First-principles data

HISS predicts that the (110) face of cubic MoYRa2O6 (Fm-3m, no. 225) (film thickness 6.0 Å) has a calculated band gap of 0.00 eV.
HSE06 hybrid DFT predicts that the (11-20) surface of LaYCu2O4 (P-3m1) (5.5 Å film) has a calculated band gap of 3.09 eV.
rSCAN predicts that AgCuAl2Te4 (I-42m) has a calculated band gap of 0.97 eV.
HISS predicts that triclinic In2Sb2Se3Te3 (P1, no. 1) has a calculated band gap of 0.00 eV.
HSE06 hybrid DFT gives the (001) surface of WRh2 (I41/amd) (17.2 Å film) a calculated band gap of 0.00 eV.
HSE06 hybrid DFT predicts that monoclinic Al2GaInN3P (Cm, no. 8) has a calculated band gap of 0.59 eV.
HSE06 hybrid DFT predicts that Sr2CaLaTe4 (P2/m) has a calculated band gap of 0.00 eV.
HISS predicts that rhombohedral Hf2MgC (R3m, no. 160) has a calculated band gap of 0.00 eV.
r2SCAN+SOC gives rhombohedral Sn3Pt2 (R-3c, no. 167) a calculated band gap of 0.00 eV.
HSE06+D3 gives a 2D form of orthorhombic AsO2 (Pnma, no. 62) (2L) a calculated band gap of 5.39 eV.
vdW-DF2 gives the (010) face of orthorhombic SnZnSc (Pnma, no. 62) (film thickness 8.6 Å) a calculated band gap of 0.00 eV.
BEEF-vdW gives orthorhombic Mn2MoB4 (Immm, no. 71) a calculated band gap of 0.00 eV.